amorphous SiO2 with 4.1 OH per nm², reaction O-H* + CoCp2 → O-Co(C5H5)* + CpH (CoCp2 = bis(cyclopentadienyl)cobalt) at a full inhibitor layer of (dimethylamino)trimethylsilane (bound by SiMe3(NMe2) + H* → SiC3H9* + C2H7N; 2.8 per nm²), less one molecule per cell,, 1.45 nm² cell, gas at 10 Pa
functional: transition-state theory on optB88-vdW//r2SCAN+rVV10
remark: not checked against measurements; one patch of a glass that a learned potential made; the slab has a lower form; with estimated vibrations
lg(r_net / s⁻¹) per site, competing pathways excluded, T = 150 °C: -8.5
lg(r_net / s⁻¹) per site, competing pathways excluded, T = 250 °C: -7.1
lg(r_net / s⁻¹) per site, competing pathways excluded, T = 350 °C: -6.2

AlN(0001) with every outermost Al atom capped, 75% by NH2 and 25% by NH3, reaction N-H* + HfCp2Me2 → N-Hf(C5H5)2Me* + CH4 (HfCp2Me2 = bis(cyclopentadienyl)dimethylhafnium), 1.00 nm² supercell, gas pressure 10 Pa
functional: transition-state theory on r2SCAN+rVV10
remark: this method missed its lab check on sticking probabilities; a higher saddle may lie on the way; an approximate top, which may be no true saddle; the polar slab has an unscreened field; the saddle may be that of another motion; with estimated vibrations
lg(r_net / s⁻¹) per site, competing pathways excluded, T = 150 °C: -20.9
lg(r_net / s⁻¹) per site, competing pathways excluded, T = 250 °C: -17.2
lg(r_net / s⁻¹) per site, competing pathways excluded, T = 350 °C: -14.6
lg(r_net / s⁻¹) per site, competing pathways excluded, T = 450 °C: -12.8

bare copper(111), reaction Ru(tmm)(CO)3 → Ru(CO)3* + tmm* (Ru(tmm)(CO)3 = tricarbonyl(trimethylenemethane)ruthenium) at a full inhibitor layer of 2,2,6,6-tetramethyl-3,5-heptanedione (enol) (bound by Hthd → C11H19O2* + ½ H2; 1.3 per nm²), 1.48 nm² supercell, gas pressure 10 Pa
functional: transition-state theory on rev-vdW-DF2//r2SCAN+rVV10
remark: not checked against measurements; from a constrained structure, not a true saddle; the inhibitors move aside, over an unknown barrier; the top may be a constrained point on the way into the layer; with estimated vibrations
lg(r_net / s⁻¹) per site, competing pathways excluded, T = 150 °C: -10.8
lg(r_net / s⁻¹) per site, competing pathways excluded, T = 250 °C: -8.8
lg(r_net / s⁻¹) per site, competing pathways excluded, T = 350 °C: -8.1

amorphous Al2O3 surface bearing 7.2 OH groups per nm², reaction SiMe(NMe2)3 → SiMe(NMe2)2* + NMe2* (SiMe(NMe2)3 = tris(dimethylamino)(methyl)silane), 1.11 nm² supercell, gas pressure 10 Pa
functional: transition-state theory on r2SCAN+rVV10
remark: this method missed its lab check on sticking probabilities; a lower path may exist; one patch of a glass that a learned potential made; other bonds change too; the slab has a lower form; with estimated vibrations
lg(r_net / s⁻¹) per site, competing pathways excluded, T = 150 °C: -13.3
lg(r_net / s⁻¹) per site, competing pathways excluded, T = 250 °C: -11.8
lg(r_net / s⁻¹) per site, competing pathways excluded, T = 350 °C: -10.8
lg(r_net / s⁻¹) per site, competing pathways excluded, T = 450 °C: -10.3

bare tungsten(110), reaction [C2H5O]* + Hf(OtBu)4 → OtBu* + [C2H5O]Hf(OtBu)3 (Hf(OtBu)4 = tetrakis(tert-butoxo)hafnium) at a full inhibitor layer of ethanol (bound by EtOH → C2H5O* + ½ H2; 6.7 per nm²), 1.48 nm² supercell, gas pressure 10 Pa
functional: transition-state theory on optB88-vdW//r2SCAN+rVV10
remark: not checked against measurements; from a constrained structure, not a true saddle; the final products' energy is unknown; with estimated vibrations
lg(r_net / s⁻¹) per site, competing pathways excluded, T = 150 °C: -56.1
lg(r_net / s⁻¹) per site, competing pathways excluded, T = 250 °C: -46.8
lg(r_net / s⁻¹) per site, competing pathways excluded, T = 350 °C: -40.4

amorphous HfO2 surface bearing 6.7 OH groups per nm², reaction HfCl4 → HfCl3* + Cl* at a full inhibitor layer of 3-hexyne (bound by hexyne + H* → C6H11*; 2.5 per nm²), 1.19 nm² supercell, gas pressure 10 Pa
functional: transition-state theory on optB88-vdW//r2SCAN+rVV10
remark: not checked against measurements; a lower path may exist; from a constrained structure, not a true saddle; includes a rearrangement of the surface; one patch of a glass that a learned potential made; the product can fall back, so it assumes a further step that takes 1 s; the top may be a constrained point on the way into the layer; with estimated vibrations
lg(r_net / s⁻¹) per site, competing pathways excluded, T = 150 °C: -5.0
lg(r_net / s⁻¹) per site, competing pathways excluded, T = 250 °C: -3.5
lg(r_net / s⁻¹) per site, competing pathways excluded, T = 350 °C: -4.9

a-Si3N4 slab terminated by NH2 (4.3 nm⁻²) and NH (4.3 nm⁻²), reaction N-H* + Mo(MeCp)(CO)2(NO) → N-Mo(CO)2(NO)* + MeCpH (Mo(MeCp)(CO)2(NO) = dicarbonyl(methylcyclopentadienyl)(nitrosyl)molybdenum) at a full inhibitor layer of acetic acid (bound by AcOH + NH2* → C2H3O2* + NH3; 4.3 per nm²), less one molecule per cell,, 1.16 nm² supercell, gas pressure 10 Pa
functional: transition-state theory on optB88-vdW//r2SCAN+rVV10
remark: not checked against measurements; its edge-sharing tetrahedra may be unusually reactive; one patch of a glass that a learned potential made; the slab has a lower form; with estimated vibrations
lg(r_net / s⁻¹) per site, competing pathways excluded, T = 150 °C: -16.8
lg(r_net / s⁻¹) per site, competing pathways excluded, T = 250 °C: -14.1
lg(r_net / s⁻¹) per site, competing pathways excluded, T = 350 °C: -12.2

bare molybdenum(110), reaction Ru(EtCp)2 → C14H17Ru* + H* (by C-H scission; Ru(EtCp)2 = bis(ethylcyclopentadienyl)ruthenium) at a full inhibitor layer of acetic acid (bound by AcOH → C2H3O* + O* + ½ H2; 3.9 per nm²), 1.54 nm² supercell, gas pressure 10 Pa
functional: transition-state theory on optB88-vdW//r2SCAN+rVV10
remark: not checked against measurements; assumes that the H is carried off; with estimated vibrations
lg(r_net / s⁻¹) per site, competing pathways excluded, T = 150 °C: -7.2
lg(r_net / s⁻¹) per site, competing pathways excluded, T = 250 °C: -6.1
lg(r_net / s⁻¹) per site, competing pathways excluded, T = 350 °C: -5.3

bare WC(0001), ending in W, reaction MoCl5 → MoCl4* + Cl*, 0.88 nm² cell, gas at 10 Pa
functional: transition-state theory on optB88-vdW//r2SCAN+rVV10
remark: r2SCAN+rVV10 missed its lab check on sticking probabilities; a lower, reacted state exists; an upper limit; no saddle was found; the adsorbed molecule has a nearly broken bond
lg(r_net / s⁻¹) per site, competing pathways excluded, T = 150 °C: 4.2
lg(r_net / s⁻¹) per site, competing pathways excluded, T = 250 °C: 4.1
lg(r_net / s⁻¹) per site, competing pathways excluded, T = 350 °C: 4.1
lg(r_net / s⁻¹) per site, competing pathways excluded, T = 450 °C: 4.1

amorphous TiO2 with 4.1 OH per nm², reaction C5H13O2Si* + H* → C3H8 + C2H6O2Si* at a full inhibitor layer of trimethoxy(propyl)silane (bound by Si(nPr)(OMe)3 + H* → SiC5H13O2* + CH4O; 2.0 per nm²), 1.46 nm² cell
functional: transition-state theory on HSE06-D3(BJ)//r2SCAN+rVV10
remark: r2SCAN+rVV10 missed its lab check on layers' densities and losses; a higher saddle may lie on the way; one patch of a glass that a learned potential made; other bonds change too; the loss may only thin the layer
lg(r_net / s⁻¹) per site, competing pathways excluded, T = 150 °C: -9.8
lg(r_net / s⁻¹) per site, competing pathways excluded, T = 250 °C: -5.4
lg(r_net / s⁻¹) per site, competing pathways excluded, T = 350 °C: -2.4
lg(r_net / s⁻¹) per site, competing pathways excluded, T = 450 °C: -0.2

bare ruthenium(0001), reaction Hf(NMe2)4 → Hf(NMe2)3* + NMe2* (Hf(NMe2)4 = tetrakis(dimethylamido)hafnium) at a full inhibitor layer of 1,2,4-triazole (bound by triazole → C2H3N3*; 3.8 per nm²), less one molecule per cell,, 1.57 nm² supercell, gas pressure 10 Pa
functional: transition-state theory on rev-vdW-DF2//r2SCAN+rVV10
remark: not checked against measurements; from a constrained structure, not a true saddle; the inhibitors move aside, over an unknown barrier; the product can fall back, so it assumes a further step that takes 1 s; the rate leaves out the wait in a deeper state, so may be far too fast; the top may be a constrained point on the way into the layer; with estimated vibrations
lg(r_net / s⁻¹) per site, competing pathways excluded, T = 150 °C: -1.0
lg(r_net / s⁻¹) per site, competing pathways excluded, T = 250 °C: -4.6
lg(r_net / s⁻¹) per site, competing pathways excluded, T = 350 °C: -7.1

bare cobalt(0001), reaction [C5H14NSi]* + CoCp2 → C5H5* + [C5H14NSi]Co(C5H5)* (CoCp2 = bis(cyclopentadienyl)cobalt) at a full inhibitor layer of (dimethylamino)trimethylsilane (bound by SiMe3(NMe2) → SiC5H14N* + ½ H2; 2.0 per nm²), 1.47 nm² supercell, gas pressure 10 Pa
functional: transition-state theory on r2SCAN+rVV10
remark: not checked against measurements; from a constrained structure, not a true saddle; the final products' energy is unknown; with estimated vibrations
lg(r_net / s⁻¹) per site, competing pathways excluded, T = 150 °C: -23.2
lg(r_net / s⁻¹) per site, competing pathways excluded, T = 250 °C: -19.0
lg(r_net / s⁻¹) per site, competing pathways excluded, T = 350 °C: -16.2